Q: What does r²SCAN give for Al on Si's site next to interstitial C in diamond cubic Si [Fd-3m] (charge 0, C2v symmetry, local vibrational mode: the 3rd highest of 3)?
A: The harmonic wavenumber ν̃ is 534 cm-1 and the ω_harm (64-site cell, 1 k-point) is 538 cm-1.

Task: estimate the PBEsol result for the band of the bend of OH bonded to Si (mixed with the Si-O stretch of OH bonded to Si; motion of the slab's own bonds; the higher in wavenumber of 2 such; one mode per cell) at the reacting site before the step O-H* + SiMe3Cl → O-SiMe2Cl* + CH4 on OH-terminated amorphous SiO2 (4.1 OH nm⁻²) (1.5 nm² cell) (remark: such values missed their lab check in r2SCAN+rVV10; one small patch, and a learned potential made the glass; less sure, as it couples to atoms that were held).
Answer: band position (harmonic approximation) 852 cm-1